Calculated properties

Crystal & System & Theory & Remark & Result \\
\hline
the aqueous cleavage of the Ti-N bond of Ti(OH)3-NHTi(OH)3 (a cluster model of the oxidised surface of a nitride of Ti) by NH2OH (by its O) & 3 further explicit waters, etchant at 1 mol/L, a path on which the metal first binds the new group & LC-ωPBE-D3(BJ)/SMD//B3LYP-D4 & this method missed its lab check; the change with temperature is unreliable; rough, as its top isn't a saddle; the metal has fewer neighbors than in many solids, so may react far more easily than its film; the metal may hold too few waters; ωB97M-V's barriers on metals are below measured ones; forms with a further bridge, which can be much lower, were left out & log10 of the Eyring rate per bond in s⁻¹ (80 °C, 1 mol/L of etchant) 9.5 \\
breaking of the Hf-O bond of Hf(OSiH₃)₂(OH)-OSiH₃ by water in aqueous solution (a model cluster for hafnium silicate) & +3 explicit H2O, pure H2O, hydrolysis & r2SCAN-D4/SMD//B3LYP-D4 & this method missed its lab check; the change with temperature is unreliable; the metal has fewer neighbors than in many solids, so may react far more easily than its film; the metal may hold too few waters; ωB97M-V's barriers on metals are below measured ones; forms with a further bridge, which can be much lower, were left out & log10 of the Eyring rate per bond in s⁻¹ (80 °C, in pure water) 4.5; log10 of the Eyring rate per bond in s⁻¹ (160 °C, in pure water) 5.9 \\
the aqueous cleavage of the Si-O bond of Si(OSiH3)3-OH (a cluster model of SiO2) by NH3 & 3 further explicit waters, etchant at 1 mol/L, associative path & PBE0-D3(BJ)/SMD//B3LYP-D4 & this method missed its lab check; the change with temperature is unreliable & log10 of the Eyring rate per bond in s⁻¹ (80 °C, 1 mol/L of etchant) -8.1 \\
aqueous oxidation of the Si-Ge bond of Si(OH)-Ge at a corner of a ten-atom cage cut from silicon and capped with H, as on a (111) face, with Si elsewhere (a cluster model of SiGe) by H2O2 & 3 additional explicit water molecules, 1 M etchant, stepwise oxidation & LC-ωPBE-D3(BJ)/SMD//B3LYP-D4 & this method missed its lab check; the change with temperature is unreliable; ωB97M-V's barriers for Ge and SiGe are far above those from measured etch rates & log10 of the Eyring rate per bond in s⁻¹ (80 °C, 1 mol/L of etchant) -5.7 \\
Sn-O hydrolysis step in acidic wet etching of SnO₂ (modeled by the Sn(OH)₃-OSn(OH)₃ cluster) with aqueous H₃O⁺ & microsolvated by 6 additional H2O, c(etchant) = 1 mol/L, bond hydrolysis & r2SCAN-D4/SMD//B3LYP-D4 & this method missed its lab check; the change with temperature is unreliable; the metal has fewer neighbors than in many solids, so may react far more easily than its film; the metal may hold too few waters; ωB97M-V's barriers on metals are below measured ones; forms with a further bridge, which can be much lower, were left out & log10 of the Eyring rate per bond in s⁻¹ (80 °C, 1 mol/L of etchant) 5.3; log10 of the Eyring rate per bond in s⁻¹ (160 °C, 1 mol/L of etchant) 6.6 \\
aqueous reaction of H₂O₂ with Ge(OH)₂F-GeH₃ (a model cluster for germanium) that oxidizes the Ge–Ge bond & 3 additional explicit water molecules, 1 M etchant, stepwise oxidation & LC-ωPBE-D3(BJ)/SMD//B3LYP-D4 & this method missed its lab check; the change with temperature is unreliable; ωB97M-V's barriers for Ge and SiGe are far above those from measured etch rates & log10 of the Eyring rate per bond in s⁻¹ (80 °C, 1 mol/L of etchant) -9.5 \\
aqueous Si-O scission with the H₃PO₄/H₃O⁺ pair as the etchant (Si(OSiH₃)(OH)₂-OSiH₃ cluster for SiO₂) & 3 more waters included explicitly, 1 mol dm⁻³ etchant with its components already associated, proceeds associatively & PBE0-D3(BJ)/SMD//B3LYP-D4 & this method missed its lab check; the change with temperature is unreliable & log10 of the Eyring rate per bond in s⁻¹ (80 °C, 1 mol/L of preassociated etchant) 0.3; log10 of the Eyring rate per bond in s⁻¹ (160 °C, 1 mol/L of preassociated etchant) 0.5 \\
wet-etch reaction in which aqueous F⁻ breaks the Si-H bond of a SiH(GeH₃)(OH)-H cluster modeling SiGe & with 3 extra explicit water molecules and 1 M etchant, via an associative route & PBE0-D3(BJ)/SMD//B3LYP-D4 & this method missed its lab check; the change with temperature is unreliable; rough, as its top isn't a saddle & log10 of the Eyring rate per bond in s⁻¹ (80 °C, 1 mol/L of etchant) -0.7 \\
breaking of the silicon–germanium bond of Si(GeH₃)₃-GeH₃, a cluster mimicking SiGe, by the F⁻ anion with the NH₄⁺ cation in water & 3 more waters included explicitly, 1 mol dm⁻³ etchant with its components already associated, proceeds associatively & r2SCAN-D4/SMD//B3LYP-D4 & this method missed its lab check; the change with temperature is unreliable; ωB97M-V's barriers for Ge and SiGe are far above those from measured etch rates & log10 of the Eyring rate per bond in s⁻¹ (80 °C, 1 mol/L of preassociated etchant) -5.7 \\
the aqueous cleavage of the Mo-O bond of MoO2(OH)-OMoO2OH (a cluster model of MoO3) by OH⁻ & 1 further explicit water, etchant at 1 mol/L, hydrolysis & PBE0-D3(BJ)/SMD//B3LYP-D4 & this method missed its lab check; the change with temperature is unreliable; the metal has fewer neighbors than in many solids, so may react far more easily than its film; the metal may hold too few waters; with so few waters the barrier may be far off; ωB97M-V's barriers on metals are below measured ones; forms with a further bridge, which can be much lower, were left out & log10 of the Eyring rate per bond in s⁻¹ (80 °C, 1 mol/L of etchant) 9.7 \\
Si-Ge bond breaking by HF(aq) in SiGe modeled as a Si(GeH₃)(OH)F-GeH₃ cluster & with 3 extra explicit water molecules and 1 M etchant, via an associative route & r2SCAN-D4/SMD//B3LYP-D4 & this method missed its lab check; the change with temperature is unreliable; ωB97M-V's barriers for Ge and SiGe are far above those from measured etch rates & log10 of the Eyring rate per bond in s⁻¹ (80 °C, 1 mol/L of etchant) 3.2 \\
the aqueous cleavage of the Si-As bond of SiH2(OH)-AsH2 (a cluster model of arsenic-doped silicon) by water (helped by H3PO4) & 3 further explicit waters, etchant at 1 mol/L, direct path with no adduct & PBE0-D3(BJ)/SMD//B3LYP-D4 & this method missed its lab check; the change with temperature is unreliable & log10 of the Eyring rate per bond in s⁻¹ (80 °C, 1 mol/L of etchant) 1.3; log10 of the Eyring rate per bond in s⁻¹ (160 °C, 1 mol/L of etchant) 1.7 \\
W-O bond breaking by HBr(aq) in WO₃ modeled as a WO₂(OH)-OWO₂OH cluster & 3 extra explicit H2O, [preassociated etchant] = 1 M, via initial coordination of the entering group to the metal & r2SCAN-D4/SMD//B3LYP-D4 & this method missed its lab check; the change with temperature is unreliable; the metal has fewer neighbors than in many solids, so may react far more easily than its film; the metal may hold too few waters; ωB97M-V's barriers on metals are below measured ones; forms with a further bridge, which can be much lower, were left out & log10 of the Eyring rate per bond in s⁻¹ (80 °C, 1 mol/L of preassociated etchant) 5.3 \\
water attack on cluster-modeled SnO (Sn(OH)-OSnOH) with Sn-O bond rupture in aqueous solution & +3 explicit H2O, pure H2O, hydrolysis & r2SCAN-D4/SMD//B3LYP-D4 & this method missed its lab check; the change with temperature is unreliable; rough, as its top isn't a saddle; the metal has fewer neighbors than in many solids, so may react far more easily than its film; the metal may hold too few waters; ωB97M-V's barriers on metals are below measured ones; forms with a further bridge, which can be much lower, were left out & log10 of the Eyring rate per bond in s⁻¹ (80 °C, in pure water) 9.4; log10 of the Eyring rate per bond in s⁻¹ (160 °C, in pure water) 10.2 \\
the aqueous cleavage of the Si-N bond of SiF3-NHSiH3 (a cluster model of silicon nitride) by HF & no further explicit waters, etchant at 1 mol/L, associative path & ωB97M-V/C-PCM//B3LYP-D4 & this method missed its lab check; the change with temperature is unreliable; ωB97M-V's Si-N barriers are far below those from measured etch rates & log10 of the Eyring rate per bond in s⁻¹ (80 °C, 1 mol/L of etchant) -0.8 \\
breaking by HF₂⁻ in the presence of NH₄⁺, in water, of the Si-Si bond of a corner SiH-Si on a ten-atom silicon cage capped with H (a (111)-face cluster model of silicon) & 3 more waters included explicitly, 1 mol dm⁻³ etchant with its components already associated, proceeds associatively & PBE0-D3(BJ)/SMD//B3LYP-D4 & this method missed its lab check; the change with temperature is unreliable; rough, as its top isn't a saddle & log10 of the Eyring rate per bond in s⁻¹ (80 °C, 1 mol/L of preassociated etchant) -7.1 \\
F⁻-induced Si–N bond scission in SiF₃-NHSiH₃ (a cluster representing silicon nitride) in water & with 2 extra explicit water molecules and 1 M etchant, via an associative route & ωB97M-V/C-PCM//B3LYP-D4 & this method missed its lab check; the change with temperature is unreliable; ωB97M-V's Si-N barriers are far below those from measured etch rates & log10 of the Eyring rate per bond in s⁻¹ (80 °C, 1 mol/L of etchant) 5.1 \\
water attack on cluster-modeled SiO₂ (Si(OH)₃-OSi(OSiH₃)₃) with Si-O bond rupture in aqueous solution & associative mechanism, in pure water, 3 extra water molecules treated explicitly & r2SCAN-D4/SMD//B3LYP-D4 & this method missed its lab check; the change with temperature is unreliable & log10 of the Eyring rate per bond in s⁻¹ (80 °C, in pure water) 0.7; log10 of the Eyring rate per bond in s⁻¹ (160 °C, in pure water) 1.2 \\
the aqueous cleavage of the Si-Si bond of SiH(OH)2-SiH3 (a cluster model of silicon) by F⁻ with NH4⁺ & 3 further explicit waters, etchant at 1 mol/L, its parts already together, associative path & r2SCAN-D4/SMD//B3LYP-D4 & this method missed its lab check; the change with temperature is unreliable & log10 of the Eyring rate per bond in s⁻¹ (80 °C, 1 mol/L of preassociated etchant) 4.4 \\
the aqueous oxidation of the Si-Si bond of SiH(SiH3)2-SiH3 (a cluster model of silicon) by HO2⁻ & 6 further explicit waters, etchant at 1 mol/L, multistep oxidation & PBE0-D3(BJ)/SMD//B3LYP-D4 & this method missed its lab check; the change with temperature is unreliable & log10 of the Eyring rate per bond in s⁻¹ (80 °C, 1 mol/L of etchant) 3.0 \\
Si-O bond breaking by H₃PO₄(aq) in SiO₂ modeled as a SiF₃-OSi(OH)₃ cluster & without additional explicit water molecules, etchant 1 mol L⁻¹, associative route & LC-ωPBE-D3(BJ)/SMD//B3LYP-D4 & this method missed its lab check; the change with temperature is unreliable & log10 of the Eyring rate per bond in s⁻¹ (80 °C, 1 mol/L of etchant) 2.8; log10 of the Eyring rate per bond in s⁻¹ (160 °C, 1 mol/L of etchant) 2.9 \\
aqueous oxidation of the Si-H bond of Si(SiH₃)F₂-H (a cluster model of silicon) by H₂O₂ with HCl & nonconcerted oxidation, 3 additional explicit H₂O, 1 M preformed etchant complex & PBE0-D3(BJ)/SMD//B3LYP-D4 & this method missed its lab check; the change with temperature is unreliable & log10 of the Eyring rate per bond in s⁻¹ (80 °C, 1 mol/L of preassociated etchant) -1.8 \\
aqueous cleavage of the Si-O bond of Si-OH at a corner of the cage Si4O6, whose other corners bear H (a cluster model of SiO2) by water (helped by H3PO4) & with 3 extra explicit water molecules and 1 M etchant, via an associative route & r2SCAN-D4/SMD//B3LYP-D4 & this method missed its lab check; the change with temperature is unreliable; a structure keeps a stray imaginary mode & log10 of the Eyring rate per bond in s⁻¹ (80 °C, 1 mol/L of etchant) 4.0; log10 of the Eyring rate per bond in s⁻¹ (160 °C, 1 mol/L of etchant) 3.7 \\
aqueous cleavage of the P-O bond of PO(OH)2-OPO(OH)2 (a cluster model of phosphosilicate glass) by F⁻ & with 3 extra explicit water molecules and 1 M etchant, via an associative route & r2SCAN-D4/SMD//B3LYP-D4 & this method missed its lab check; the change with temperature is unreliable & log10 of the Eyring rate per bond in s⁻¹ (80 °C, 1 mol/L of etchant) -0.8 \\
wet-etch step in which HF in water breaks the Si-H bond of SiH(OH)₂-H & with 3 extra explicit water molecules and 1 M etchant, via an associative route & DLPNO-CCSD(T)/CBS//B3LYP-D4 plus ωB97M-V/SMD solvation & this method missed its lab check; the change with temperature is unreliable & log10 of the Eyring rate per bond in s⁻¹ (80 °C, 1 mol/L of etchant) 0.7 \\
In-O bond breaking by H₃PO₄(aq) in In₂O₃ modeled as an In(OH)₂(H₂O)-OIn(OH)₂(H₂O) cluster & 3 additional explicit H₂O, etchant at 1 mol L⁻¹, path starting with binding of the new group at the metal center & ωB97M-V/C-PCM//B3LYP-D4 & this method missed its lab check; the change with temperature is unreliable; the metal has fewer neighbors than in many solids, so may react far more easily than its film; the metal may hold too few waters; ωB97M-V's barriers on metals are below measured ones; forms with a further bridge, which can be much lower, were left out & log10 of the Eyring rate per bond in s⁻¹ (80 °C, 1 mol/L of etchant) 6.8; log10 of the Eyring rate per bond in s⁻¹ (160 °C, 1 mol/L of etchant) 8.0 \\
breaking of the Si-H bond of Si(OH)₃-H by OH⁻ ions accompanied by N(CH₃)₄⁺ in aqueous solution & 3 more waters included explicitly, 1 mol dm⁻³ etchant with its components already associated, proceeds associatively & r2SCAN-D4/SMD//B3LYP-D4 & this method missed its lab check; the change with temperature is unreliable; B3LYP-D4 and ωB97M-V disagree, so the saddle may be misplaced & log10 of the Eyring rate per bond in s⁻¹ (80 °C, 1 mol/L of preassociated etchant) 4.7 \\
Si nitride Si-N scission by H₃PO₄ (Si(OH)₃-NH₂ cluster, aqueous phase) & with 6 extra explicit water molecules and 1 M etchant, via an associative route & ωB97M-V/C-PCM//B3LYP-D4 & this method missed its lab check; the change with temperature is unreliable; ωB97M-V's Si-N barriers are far below those from measured etch rates & log10 of the Eyring rate per bond in s⁻¹ (80 °C, 1 mol/L of etchant) 9.4; log10 of the Eyring rate per bond in s⁻¹ (160 °C, 1 mol/L of etchant) 8.0 \\
cleavage of the Si–Ge bond by aqueous F⁻ in the Si(GeH₃)(OH)F-GeH₃ cluster model of SiGe & with 3 extra explicit water molecules and 1 M etchant, via an associative route & ωB97M-V/C-PCM//B3LYP-D4 & this method missed its lab check; the change with temperature is unreliable; ωB97M-V's barriers for Ge and SiGe are far above those from measured etch rates & log10 of the Eyring rate per bond in s⁻¹ (80 °C, 1 mol/L of etchant) 8.7 \\
the aqueous oxidation of the Si-Si bond of SiH(SiH3)2-SiH3 (a cluster model of silicon) by H2O2 & 1 further explicit water, etchant at 1 mol/L, multistep oxidation & ωB97M-V/C-PCM//B3LYP-D4 & this method missed its lab check; the change with temperature is unreliable & log10 of the Eyring rate per bond in s⁻¹ (80 °C, 1 mol/L of etchant) -11.0 \\
HF₂⁻/NH₄⁺ attack on the Si–N bond of Si(OSiH₃)(NH₂)₂–NHSiH₃ (SiON cluster model) in water & 3 more waters included explicitly, 1 mol dm⁻³ etchant with its components already associated, proceeds associatively & ωB97M-V/C-PCM//B3LYP-D4 & this method missed its lab check; the change with temperature is unreliable; probably overstates the barrier, as another protonated group would leave first; another path, with a much lower barrier, may be taken instead; ωB97M-V's Si-N barriers are far below those from measured etch rates & log10 of the Eyring rate per bond in s⁻¹ (80 °C, 1 mol/L of preassociated etchant) 4.8 \\
Si-N bond breaking in silicon nitride (modeled by the cluster Si(NH₂)F₂-NHSiH₃) by an aqueous F⁻/NH₄⁺ etchant & 3 more waters included explicitly, 1 mol dm⁻³ etchant with its components already associated, proceeds associatively & PBE0-D3(BJ)/SMD//B3LYP-D4 & this method missed its lab check; the change with temperature is unreliable; probably overstates the barrier, as another protonated group would leave first; ωB97M-V's Si-N barriers are far below those from measured etch rates & log10 of the Eyring rate per bond in s⁻¹ (80 °C, 1 mol/L of preassociated etchant) 7.0 \\